C6H5IN2O2 (P-1) was studied in HSE, where its calculated band gap equals 2.32 eV. Within r2SCAN+rVV10, C12H24N2O6S2V (P1) is found to have an electric field gradient Vzz at V of -2.26 ×10²¹ V/m², a η of the EFG at V of 0.69, a V NQCC (absolute value) of 2.85 MHz and a position of the highest-frequency peak in the vanadium NQR spectrum of 0.579 MHz. MnPt3Al2 (Imma) was studied in r²SCAN, where its electric field gradient Vzz at Mn equals -2.26 ×10²¹ V/m², its η of the EFG at Mn equals 0.51, its Mn NQCC (absolute value) equals 18.1 MHz and its position of the highest-frequency peak in the manganese NQR spectrum equals 5.18 MHz. Within r²SCAN, SrNi2B2N (I4/mmm) is found to have a formation energy per atom of -0.62 eV per atom. TiPt2 (Cmcm) was studied in r²SCAN, where its average volume per atom equals 15.4 Å³/atom. Na2NpBr6 (P4_2/mnm) was studied in r2SCAN+U, where its average volume per atom equals 33.7 Å³/atom. Sc4SnSiC2 (P-6m2) was studied in r²SCAN, where its C 2p orbital occupancy per atom equals 3.5 and its mean energy of the filled carbon 2p states measured from the Fermi level equals -1.98 eV. YCoZn4 (Pmma) was studied in r²SCAN, where its free-carrier plasma frequency equals 2.57 eV, its Fermi velocity vF (rms) equals 2.94 ×10⁵ m/s, its ρ·λ equals 24.0 ×10⁻¹⁶ Ω m², its minimum plasma frequency equals 1.98 eV, its maximum plasma frequency equals 3.20 eV and its ρλ product along the best axis equals 16.8 ×10⁻¹⁶ Ω m². Within r2SCAN+rVV10, ScZr4Te8 (R-3m) is found to have an electric field gradient Vzz at Sc of 1.02 ×10²¹ V/m², a η of the EFG at Sc of 0.00, a Sc NQCC (absolute value) of 5.45 MHz and a position of the highest-frequency peak in the scandium NQR spectrum of 1.17 MHz. Within r2SCAN+rVV10, SrSn3Se4 (Pm) is found to have a Sn 5s orbital occupancy per atom of 1.8, an occupied Sn 5s band center relative to the valence band maximum of -6.15 eV, a Sn 5p orbital occupancy per atom of 1.9, a Se 4p orbital occupancy per atom of 4.7 and an occupied Se 4p band center relative to the valence band maximum of -2.89 eV. ordered Mg0.5Cd0.5O (I-42d) was studied in r²SCAN, where its valence-band separation Ev1 − Ev2 equals 0.09 eV. Ta6S (C2/c) was studied in r²SCAN, where its average Bader volume of Ta equals 17.7 Å³ and its average Bader volume of S equals 16.6 Å³. Within r²SCAN, YPd7Ge2 (I4/mmm) is found to have a resistivity–mean free path product along the worst axis of 21.4 ×10⁻¹⁶ Ω m². Sr3Pd3Cu2 (Cmcm) was studied in r²SCAN, where its reflectance trough wavelength equals 400 nm and its reflectance R(λ_dip) equals 40 %. Ba2Ag2Se3 (C2/m) was studied in r2SCAN+rVV10, where its me* along b equals 0.21 mₑ, its effective electron mass at 20° to the [101] direction equals 0.23 mₑ and its effective electron mass at 5° to the [10−1] direction equals 0.29 mₑ. Within r²SCAN, LaMg6Cu6 (Immm) is found to have an average Bader volume of La of 24.7 Å³, an average Bader volume of Mg of 7.7 Å³ and an average Bader volume of Cu of 25.0 Å³. Ta2MoB6 (P6/mmm) was studied in r²SCAN, where its free-carrier plasma frequency equals 5.94 eV, its Fermi velocity vF (rms) equals 6.23 ×10⁵ m/s, its ρ·λ equals 9.26 ×10⁻¹⁶ Ω m², its minimum plasma frequency equals 5.73 eV, its maximum plasma frequency equals 6.04 eV and its ρλ product along the best axis equals 9.00 ×10⁻¹⁶ Ω m². Within r²SCAN, 99Ru Mössbauer spectroscopy of PaRu3H (Pm-3m) is found to have a Ru Mössbauer isomer shift with respect to ruthenium metal of -0.22 mm/s, a Ru Mössbauer quadrupole coupling constant e²qQ of -0.43 mm/s, an electric field gradient Vzz at Ru of -5.52 ×10²¹ V/m² and a η of the EFG at Ru of 0.00. Within HSE, RbKMnO4 (Pnma) is found to have a max. abs. magnetic moment per Mn atom (within atomic spheres) of 0.81 μ_B. SrPd2GaAl (P4/nmm) was studied in r²SCAN, where its elastic tensor component C11 equals 131 GPa, its elastic tensor component C12 equals 52.5 GPa, its elastic tensor component C13 equals 73.7 GPa, its elastic tensor component C33 equals 112 GPa, its elastic tensor component C44 equals 29.5 GPa and its elastic tensor component C66 equals 11.0 GPa. Within r²SCAN, PtAg4 (C2/m) is found to have a formation energy per atom of -0.02 eV per atom. Within r²SCAN, AgSc(SeO3)2 (Pnma) is found to have an Ag 4d orbital occupancy per atom of 10, an occupied Ag 4d band center relative to the valence band maximum of -0.88 eV, a Sc 3d orbital occupancy per atom of 1.2, an occupied Sc 3d band center relative to the valence band maximum of -3.51 eV, a Se 4p orbital occupancy per atom of 2.1 and an occupied Se 4p band center relative to the valence band maximum of -5.02 eV. Within r²SCAN, Ni5Zn6 (Immm) is found to have a formation energy per atom of -0.21 eV per atom. Within r2SCAN+U, NiTe6O13 (R-3) is found to have an absolute local spin moment on Ni including SOC of 1.72 μ_B.